DFT results

With r2SCAN on r2SCAN+rVV10 geometries, we obtain for a surface C atom (bonded to 3 H; 1.3 Å below the adsorbate-free surface's top heavy atom) beside reacted atomic Cl (bonded to the surface, from which CH3 came loose) on CH₃-terminated amorphous SiO₂ (4.1 Si-CH₃ nm⁻²) (coverage 0.69 per nm²) (remark: one small patch, and a learned potential made the glass; other products may be lower) an initial-state Bader charge of C (no core hole) of -0.15 e, a final-state partial charge on C from Bader analysis, including the charge of the core hole of -0.84 e, a local spin moment m_s(C) in the ground state of 0.49 Bohr magnetons and a local spin moment of C in the presence of the core hole of 0.63 Bohr magnetons.